Simulation summary

When copper substituting for nickel (next to 6 Ni and 6 Pt) in orthorhombic NiPt intermetallic [Pmc21, orthorhombic] (on 1 of 12 sublattice sites) is calculated with r2SCAN, the cell length a is 3.777 angstrom, the lattice parameter b is 7.938 angstrom, the lattice parameter c is 5.299 angstrom, the average nearest-neighbor distance at the 12-coordinate dopant site is 2.632 angstrom and the ΔV_atom/V_atom is 0.271 %.

When FeBiO4 [Cmmm] is calculated with r2SCAN, the cell length a is 6.630 angstrom, the lattice parameter b is 6.788 angstrom and the lattice parameter c is 3.227 angstrom.